DFT results

Formula & Space group & Case & Theory & Remark & Result & observed \\
\hline
SrBiO$_2$I & No. 63 & (100) face, 11.7 Å slab & r2SCAN & - & computed lowest direct band-gap energy E$_{dir}$ 2.037 eV & - \\
PdSeS & No. 14 & (010) face, 11.5 Å slab & PBEsol & - & mean NN distance 2.268 Å; slab thickness between the outermost nuclei 10.59 Å; minimum atomic pair distance r$_{min}$ 2.083 Å & - \\
In$_3$GaTe$_2$Se$_2$ & No. 5 & (100) face, 12.2 Å slab & HSE06 & - & computed lowest direct band-gap energy E$_{dir}$ 1.192 eV & - \\
ScBiSb$_2$Se$_6$ & - & 2D sheet & r2SCAN & doubtful & ionization potential (IP) 6.10 eV & - \\
hafnium carbide & No. 139 & V$_{C}^{0}$, biaxial ε$_∥$ = +1% on (001), 32 atoms/cell & PBEsol & - & N(E) within ~0.4 eV of E$_F$ 0.191 states/eV per atom & - \\
CdP$_2$SnS$_6$ & No. 148 & 2D sheet, 1L nanosheet & rev-vdW-DF2 & - & mean NN distance 2.199 Å; thickness d from the bottommost to the topmost atom 3.449 Å; unit cell dimension a 6.425 Å & - \\
In$_2$Ga$_3$AlN$_6$ & No. 8 & V$_{Ga}^{0}$ (site 3 of 3), 24 atoms per supercell, pure elements as reference & PBEsol & - & E$_f$ 7.39 eV & - \\
antimony selenide & No. 62 & I$_{Se}$ (2-fold site), 1 in every 24 substituted & revPBE+D3(BJ) & - & computed widest band gap in the vicinity of the Fermi level 0.808 eV; computed HOMO-LUMO energy gap ΔE$_{HL}$ 0.000 eV & undoped Sb2Se3 (Pnma): band gap = 1.16 eV (indirect, optical absorption threshold) \\
Na6ZnSn2 & C2/m & - & PBE & - & N(E) within ~0.2 eV of E$_F$ 0.110 states/eV per atom & - \\
CaGeSi & R3m & - & r2SCAN & - & cell volume per atom 23.1 Å³/atom & - \\
wurtzite aluminum arsenide & No. 186 & (11-20) face, 8.1 Å slab & PET-MAD-S 1.6 (machine-learned potential) & - & surface energy σ 0.76 J/m² & - \\
ReWS$_3$Se & No. 156 & - & LDA & - & maximum spin magnetic moment on a single atom 0.000 Bohr magnetons & - \\
ZrS2 & - & neutral S-on-Zr antisite in a sheet, 36-atom cell, Zr-rich & MACE-MPA-0 (machine-learned potential) & - & E$_f$ 8.60 eV & - \\
MnTe & P63/mmc & Sb substituting for Te, 1 in 16 & LDA & doubtful & total magnetization of the cell 32.88 Bohr magnetons; maximum spin magnetic moment on a single atom 2.077 Bohr magnetons & - \\
HgZnSeTe & No. 156 & - & PBEsol & - & lowest ω$_{opt}$(Γ) (< 0 if imaginary) 28.60 1/cm & - \\
lanthanum copper oxyselenide & No. 129 & (100) face, 6.0 Å slab & HSE03 & - & ionization potential (IP) 3.82 eV & - \\
Sc$_2$GaN$_3$ & No. 71 & (010) face, 8.9 Å slab & PBE & - & E$_{vac}$ − E$_{CBM}$ 3.12 eV & - \\
AlB3P4 & P-43m & - & PBE+D3(BJ) & - & ΔE$_{mix}$ vs. F-43m BP and F-43m AlP 249.8 meV per atom & - \\
scandium aluminate & No. 161 & - & PBEsol & - & formation energy from the elements -3.34 eV per atom & - \\
Sb$_6$SSe$_4$Te$_4$ & No. 8 & 2D sheet, 1L nanosheet & PET-MAD-S 1.6+D3(BJ) (machine-learned potential) & - & cleaving energy 0.35 J/m² & - \\
AuCu$_2$AsSe$_4$ & No. 111 & - & PET-OMat-S (machine-learned potential) & - & bulk modulus K 60 GPa & - \\
KAgBr$_2$ & No. 164 & (10-10) face, 7.3 Å slab & HSE06@PBE & - & computed band gap E$_g$ 3.56 eV & - \\
Li$_4$NaF$_5$ & No. 139 & Cd$_{Li}$ (site 1 of 2), 1 in every 20 substituted & r2SCAN & - & total magnetization of the cell 1 Bohr magnetons; maximum spin magnetic moment on a single atom 0.144 Bohr magnetons & - \\
In$_3$GaSe$_3$Te & - & 2D sheet & PBEsol & doubtful & ionization potential (IP) 5.69 eV & - \\